orthorhombic MgGeO2 [Amm2, No. 38] (using the MgSnO2 cell parameters) was studied in rev-vdW-DF2, where its average nearest-neighbor distance ⟨dNN⟩ equals 2.017 Å and its average Ge-site bond length (5 nearest neighbors) equals 2.218 Å.